First-principles data

## KLi6AsO6 (R-3m)
PET-OMAD-S (machine-learned potential) results
cell volume per atom: 9 Å³ per atom

## NaSnN (P6_3mc)
rev-vdW-DF2 results
calculated energy gap: 1.0 eV

## MgO2 (Pnnm)
DFT-PBEsol results
cell volume per atom: 10 Å³ per atom

## CsIBr2 (R-3m)
DFT-PBEsol results
ε(0): 9

## BaMnGa2Ge (P4/mmm)
MACE-MPA-0 (machine-learned potential) results
Hill shear modulus: 29.91 GPa
Hill-averaged Young's modulus: 76.06 GPa
elastic stiffness constant C11: 152.4 GPa
elastic stiffness constant C12: 16.14 GPa
elastic stiffness constant C13: 7.43 GPa
elastic stiffness constant C33: 133.9 GPa

## Si2Se (P21/m)
DFT (LDA) results
cell volume per atom: 22 Å³ per atom

## Cd4SSe2Te (P-4m2)
DFT-HSE06 results
formation energy: -0.7 eV per atom

## ScGaAl2N4 (Cmmm)
DFT-r2SCAN results
CBM effective mass: 0.56 m₀

## Mg4IrPtIn2 (P-6m2)
r²SCAN+SOC results
formation energy: -0.5 eV per atom

## MgIrGa (I4mm)
DFT-PBEsol results
remark: doubtful: differences from other cells or methods may come from unequal k-meshes, smearings or other settings
lowest zone-center optical phonon frequency (negative if imaginary): 167.7 cm⁻¹

## CsKRb2Na4Te4 (I4mm)
r²SCAN+D4 results
ε(0): 8

## Ni2VSi3 (P-4m2)
r²SCAN+rVV10 results
density of electronic states g(E) within roughly 0.4 eV on either side of the Fermi level: 0.587 states/eV per atom

## CdHg2ZnTe4 (Amm2)
DFT-HSE06 results
cell volume per atom: 34 Å³ per atom

## SrCdOSe (P6_3mc)
AM05 results
hole conductivity effective mass (directional harmonic mean): 0.378 m₀

## Nb6IrRh (Pm-3)
SCAN+rVV10 results
formation energy: -0.5 eV per atom

## SiSn (P-6m2), at 3 GPa
DFT-PBEsol results
cell volume per atom: 26 Å³ per atom

## CsLiPtF6 (P312)
DFT-r2SCAN results
remark: doubtful
hole conductivity effective mass (directional harmonic mean): 6.457 m₀

## Fe3GaSi2 (P6/mmm), biaxially strained by -0.8% in the (0001) plane
HSE03 results
cell volume per atom: 14 Å³ per atom

## Mg2PtCu (P4/mmm)
DFT-HSE06 results
remark: without LO-TO splitting
highest Γ-point phonon frequency: 303 cm⁻¹

## CdHgSeTe (Pm)
N12 results
bulk modulus B_0: 42 GPa

## TiAuZn (P4mm)
r²SCAN+rVV10 results
formation energy: -0.3 eV per atom

## NbPtCu (P-6m2)
DFT-PBEsol results
remark: without LO-TO splitting
highest Γ-point phonon frequency: 251 cm⁻¹

## LuScAs2O8 (I-4)
DFT-r2SCAN results
formation energy: -2.5 eV per atom

## YLa (P-6m2)
DFT-HSE06 results
density of electronic states g(E) within roughly 0.2 eV on either side of the Fermi level: 1.570 states/eV per atom
average band velocity magnitude at E_F: 2.495 10⁵ m/s

## ScLa (P4/nmm)
WC results
remark: doubtful
average band velocity magnitude at E_F: 2.046 10⁵ m/s

## B3N2Sb (P-4m2)
DFT-HSE06 results
formation energy: 0.0 eV per atom

## CdSnZn2Te4 (C2/m), +2% biaxial strain in the (010) plane
DFT-r2SCAN results
cell volume per atom: 27 Å³ per atom

## TaNb2Mn (Immm)
HISS results
cell volume per atom: 16 Å³ per atom

## Cs2GeF2Cl4 (I4/mmm), biaxially strained by +1% in the (001) plane
SevenNet-l3i5 (machine-learned potential) results
cell volume per atom: 30 Å³ per atom

## Nb2Ni3RhAl6 (I4mm), at 20 GPa
DFT-PBEsol results
cell volume per atom: 12 Å³ per atom

## Mg3MnO4 (Pm-3m)
r²SCANh results
largest on-site spin moment: 4.311 Bohr magnetons

## MgGa5 (P-62m)
DFT-PBEsol results
cell volume per atom: 18 Å³ per atom